Q: What does LDA give for monoclinic SnMnCu2TeSe3 in Cm?
A: The density of states within about 0.2 eV of the Fermi level is 0.192 states/eV per atom, the spin polarisation near the Fermi level is 12.32 % and the largest spin moment on one atom is 4.022 μB.

Task: estimate the HSE06 result for D022 Pt3Ta.
Answer: density of states within about 0.2 eV of the Fermi level 0.264 states/eV per atom and mean Fermi velocity 7.307 10⁵ m/s

Task: estimate the HSE06 result for tetragonal BiPb2Sr in P4/mmm (under biaxial strain of +0.8% in the (110) plane) (remark: doubtful).
Answer: density of states within about 0.2 eV of the Fermi level 0.506 states/eV per atom

Task: estimate the LDA result for tetragonal Ag3Zr2 in P4/nmm (under biaxial strain of +1% in the (100) plane).
Answer: density of states within about 0.2 eV of the Fermi level 0.618 states/eV per atom